Computed values

DD-r2SCANH run on BeCO3·H2O (Cc) finished: theoretical VBM–CBM gap = 10.56 eV
r2SCAN+rVV10 run on LaMoSbO6 (P-421m) finished: density = 5.41 g cm⁻³, formation energy ΔE_cp relative to the most competing phases = 67 meV/atom, cohesive energy per atom = 5.81 eV atom⁻¹
PBE run on LaMo6Se8 (R-3) finished: average volume per atom = 21.3 Å^3/atom
PBE0 run on BeP2O6 (P43212) finished: theoretical smallest valence-to-conduction band separation at the same k-point = 8.73 eV, density = 2.50 g cm⁻³
r2SCAN run on FeV₂B₂ (P4/mbm) finished: average volume per atom = 9.4 Å^3/atom
AFQMC on cohesion (with the RPA's size correction) run on MgBe2N2 (P-3m1) finished: cohesive energy from auxiliary-field quantum Monte Carlo = 4.89 eV atom⁻¹, relative correlation contribution to the cohesive energy = 33 %
r2SCAN+rVV10 run on Ni₄K₃O₈ (R3̄m) (remark: the magnetic order is undecided) finished: highest magnetic moment on any atom = 1.07 Bohr magnetons, magnetisation μ_0M = 0.20 T, absolute DOS spin polarization at E_F = 100 %, energy by which FM order is favored over the best competing order = 4 meV per magnetic atom
PBE run on chalcopyrite ZnSiP2 (I-42d) finished: formation energy per atom = -0.34 eV atom⁻¹; vs observed: formation enthalpy -123.9 kJ/mol
r2SCAN run on Cu₂Li₃O₄ (C2/m) finished: highest magnetic moment on any atom = 0.62 Bohr magnetons, magnetisation μ_0M = 0.00 T, energy by which FM order is favored over the best competing order = -11 meV per magnetic atom
r2SCAN run on KCuSe (P-6m2) finished: density = 4.17 g cm⁻³, formation energy ΔE_cp relative to the most competing phases = 12 meV/atom
HSE06 run on Ca3NF3 (Pm-3m) finished: theoretical smallest valence-to-conduction band separation at the same k-point = 3.40 eV
r2SCAN run on V₂RhO₅F (Pmn2₁) (remark: the magnetic order is undecided) finished: magnetic moment = 0.22 μB per atom
HSE06 run on BeAg₂Cl₄ (I4̄2m) finished: theoretical smallest valence-to-conduction band separation at the same k-point = 4.26 eV
r2SCAN+rVV10 run on IrVO4 (Cc) finished: theoretical VBM–CBM gap = 0.21 eV
r2SCAN+rVV10 run on Al₂ZnTe₄ (I4̄2m) finished: density = 4.81 g cm⁻³, formation energy ΔE_cp relative to the most competing phases = 100 meV/atom, cohesive energy per atom = 3.19 eV atom⁻¹; vs observed: Al2ZnTe4 (defect chalcopyrite or defect stannite): density 4.91 g/cm³ (298 K)
r2SCAN run on AlB2-type Ga₂Ba finished: modulus of rigidity = 29 GPa, E-modulus = 69 GPa